Calculated properties

[r2SCAN meta-GGA] Pd at the coincidence boundary between Cu (001) and TiN (001), solute occupying an Cu site 1.3 Å from the interface plane, one per 0.83 nm², surface cells matched 13:9, rotated by 33.7°, TiN strained 1.5% and 1.5% (remark: not checked against measurements; an idealized interface, with no sites tried inside the TiN): segregation energy from a substitutional site in bulk Cu (negative if bound) = -0.21 eV
[DFT (PBEsol)] Pt impurity at the Sigma 11 (113) symmetric tilt boundary about [11̄0] in fcc Cu, solute concentration at the boundary of 1 atom/0.85 nm² (remark: the same calculation in r2SCAN missed its lab check): segregation energy from a substitutional site in bulk Cu (negative if bound) (most stable site) = -0.14 eV